DFT results

| crystal | symmetry | system | functional | remark | result |
|---|---|---|---|---|---|
| TiRu3O8 | C2/m | uniaxial [001] strain of -3%, laterally clamped | optB88-vdW | - | density of states within about 0.4 eV of the Fermi energy 0.680 states/eV per atom; strain energy 8.454 meV atom⁻¹; longitudinal stress in uniaxial tension (+) or compression (−) -8.358 GPa |
| Al2CoCu | P4/mmm | uniaxial [110] strain of +2.4%, laterally clamped | MACE-MPA-0 (machine-learned potential) | without LO-TO splitting | ω_max(Γ) 330 cm-1 |
| Nb5As6 | P63/mcm | - | PET-OMat-S (machine-learned potential) | - | E_f -0.36 eV per atom |
| RuCuAl4 | P4/mmm | (001)-plane biaxial strain: +2% | MACE-MPA-0 (machine-learned potential) | - | strain energy 9.815 meV atom⁻¹; average in-plane normal stress (+ tensile, − compressive) 4.569 GPa |
| Ga6AlSb7 | Imm2 | (001) in-plane biaxial strain of +1%, no out-of-plane cell relaxation | PBEsol | - | strain energy 1.868 meV atom⁻¹; average in-plane normal stress (+ tensile, − compressive) 1.122 GPa |
| LiIn | Pm-3m | - | LDA | - | density of states within about 0.2 eV of the Fermi energy 0.275 states/eV per atom; ⟨v_F⟩ 12.62 10⁵ m/s |
| Pd3Cu | Cmmm | (001)-plane biaxial strain: +0.8% | PBEsol | - | cell length a 5.410 Å; b-axis lattice constant 7.726 Å; c lattice constant 2.687 Å; calculated density 11.32 g/cm3; ⟨d_NN⟩ 2.687 Å; minimum first-shell distance around Cu 2.687 Å |
| TiTaNb2Co4 | Amm2 | +0.8% axial strain in the [001] direction | PET-MAD-S 1.6 (machine-learned potential) | - | volume 13.7 A^3/atom |
| chalcopyrite BeGeP2 | - | -1.5% axial strain in the [001] direction | PBEsol | - | average transverse strain 0.421 % |
| Si3Sn | P-4m2 | (001)-plane biaxial strain: +1.6% | PBE | - | strain energy 4.552 meV atom⁻¹; average in-plane normal stress (+ tensile, − compressive) 1.925 GPa |
| GeSi3 | Fmm2 | (100)-plane biaxial strain: -2% | LDA | - | volume 20.6 A^3/atom |
| Mg4AlNbO8 | I-4 | - | MACE-MPA-0+D3(BJ) (machine-learned potential) | - | elastic constant C44 46.51 GPa |
| VPt3Se8 | P-3m1 | - | PBE+D3(BJ) | - | cell length a 7.419 Å; c lattice constant 5.028 Å; calculated density 8.786 g/cm3; ⟨d_NN⟩ 2.516 Å; minimum first-shell distance around Pt 2.505 Å; longest Pt bond length in the first coordination shell 2.533 Å |
| BeAu4O6 | R-3m | - | optB88-vdW | - | E_f -0.47 eV per atom |
| V2NbN3 | P-6 | (0001)-plane biaxial strain: +2.25% | PET-OMAD-S (machine-learned potential) | - | volume 10.3 A^3/atom |
| In2YAlN4 | Ama2 | - | mBJ | doubtful | hole effective mass (harmonic mean over directions) 0.609 m_e |